Task: estimate the r2SCAN+U result for monoclinic iron aluminum oxide (Fe21Al9O40) [C2, no. 5].
Answer: energy of formation -2.18 eV per atom

Q: What does PBE0 give for rhombohedral Ni2FeSbO6 [R3, no. 146]?
A: The energy of formation is -1.54 eV per atom.

Q: What does DFT (r2SCAN) give for orthorhombic hafnium titanium nitride (Hf2TiN4) [Pbam, no. 55]?
A: The energy of formation is -1.76 eV per atom.

Q: What does DFT (r2SCAN) give for tetragonal V-Fe-Zn compound V3Fe5Zn2 [P4/nmm, no. 129]?
A: The energy of formation is -0.09 eV per atom.

Task: estimate the r2SCAN+rVV10 result for cubic ordered HgTe0.75S0.25 [P-43m, no. 215].
Answer: energy of formation -0.15 eV per atom

Q: What does DFT (r2SCAN) give for tetragonal Co-Ir-Al compound Co2IrAl4 [I4/mmm, no. 139]?
A: The energy of formation is -0.56 eV per atom.

Q: What does DFT (r2SCAN) give for rhombohedral calcium magnesium nickel selenide (Ca2Mg4NiSe7) [R-3m, no. 166]?
A: The energy of formation is -1.49 eV per atom.

Q: What does DFT (r2SCAN) give for monoclinic Ag2CdGeO4 [C2/c, no. 15]?
A: The energy of formation is -1.09 eV per atom.